Calculated properties

Within PET-OMat-S (machine-learned potential), BiCuCa2 (space group Immm, No. 71) is found to have a Γ-point frequency of the computational cell's topmost phonon branch of 176.3 cm⁻¹.
Within PET-OMAD-S (machine-learned potential), In2Y2Se (space group C2/m, No. 12) is found to have a Γ-point frequency of the computational cell's topmost phonon branch of 211.7 cm⁻¹.